compound & system & theory & result \\
\hline
fourth transition state in the aqueous cleavage of the B-N bond of B(OH)2-NHSiH3 (a cluster model of SiBN) by F⁻ & 3 further explicit waters, etchant at 1 mol/L, associative path; at this point: B-N breaks & ωB97M-V/SMD//B3LYP-D4 & B-N Wiberg bond order (bond to the leaving group) 0.27; intrinsic atomic orbital charge on the central B 0.91 e; intrinsic atomic orbital charge on the leaving N -0.93 e \\
the third transition state in the aqueous cleavage of the B-N bond of B(OH)2-NHBH2 (a cluster model of boron nitride) by HF & 3 further explicit waters, etchant at 1 mol/L, associative path; at this point: B-N breaks & ωB97M-V/SMD//B3LYP-D4 & B-N Wiberg bond order (bond to the leaving group) 0.34; intrinsic atomic orbital charge on the central B 0.98 e; intrinsic atomic orbital charge on the leaving N -0.78 e \\
second transition state in the aqueous cleavage of the B-N bond of B(OH)2-NHBH2 (a cluster model of boron nitride) by HF2⁻ & 3 further explicit waters, etchant at 1 mol/L, associative path; at this point: H transfer & ωB97M-V/SMD//B3LYP-D4 & B-N Wiberg bond order (bond to the leaving group) 0.65; intrinsic atomic orbital charge on the central B 0.93 e; intrinsic atomic orbital charge on the leaving N -0.83 e \\
first intermediate in the aqueous cleavage of the B-N bond of B(OH)2-NHBH2 (a cluster model of boron nitride) by HF & 3 further explicit waters, etchant at 1 mol/L, associative path; at this point: adduct & ωB97M-V/SMD//B3LYP-D4 & B-N Wiberg bond order (bond to the leaving group) 0.79; intrinsic atomic orbital charge on the central B 0.91 e; intrinsic atomic orbital charge on the leaving N -0.81 e; B-F Wiberg bond order (new bond) 0.64 \\